PBE gives monoclinic ordered Hf₀.₅Zr₀.₅N [C2/m, no. 12] a density of states within about 0.2 eV of the Fermi level of 0.297 states/eV per atom. BLYP predicts that NaCl-type scandium monophosphide has a density of states within about 0.2 eV of the Fermi level of 0.121 states/eV per atom. r²SCAN+SOC predicts that rhombohedral WRu intermetallic [R-3m, no. 166] has a density of states within about 0.2 eV of the Fermi level of 0.858 states/eV per atom and a mean Fermi velocity of 5.724 10⁵ m/s. r²SCAN+rVV10 gives tetragonal cobalt nickel silicide Co₂NiSi₆ [I4/mmm, no. 139] a density of states within about 0.2 eV of the Fermi level of 0.232 states/eV per atom.